compound; space group; functional; remark; highest optical phonon frequency at Γ [cm-1]
hexagonal BeLiP; P6_3/mmc; optPBE-vdW; without LO-TO splitting; 679
SnH3BCl5NSi; P21/m; rVV10; without LO-TO splitting; 1961
tetragonal GeRbTe2; I4/mcm; PET-OMat-S (machine-learned potential); without LO-TO splitting; 190
monoclinic AsLi5O5; C2/m; MACE-MPA-0 (machine-learned potential); without LO-TO splitting; 654
orthorhombic AgAl2Pd6; Fmmm; MACE-MPA-0 (machine-learned potential); without LO-TO splitting; 248
YCrB4; Cmmm; PET-OMat-S (machine-learned potential); without LO-TO splitting; 914
rhombohedral Al4Co2CuNi; R-3m; MACE-MPA-0 (machine-learned potential); without LO-TO splitting; 323
tetragonal Mo4Ta3; I4/mmm; PET-OMat-S (machine-learned potential); without LO-TO splitting; 262
tetragonal AlCo2Nb; P4/mmm; GGA-PBEsol; without LO-TO splitting; 351
tetragonal Ga2GeHf6; P4/mmm; MACE-MPA-0 (machine-learned potential); without LO-TO splitting; 349
orthorhombic AlKO2; Pbca; r²SCAN; without LO-TO splitting; 925
tetragonal Mn4Nb5Rh; P4/mmm; PET-OMat-S (machine-learned potential); without LO-TO splitting; 280
tetragonal CoNi3V4; P4/mmm; SevenNet-0 (machine-learned potential); without LO-TO splitting; 264
hexagonal AgCa2LiP2; P-6m2; r²SCAN; without LO-TO splitting; 441
monoclinic C2F2O4Xe; C2/m; rVV10; without LO-TO splitting; 2280
cubic AsCoRu; F-43m; GGA-PBEsol; without LO-TO splitting; 287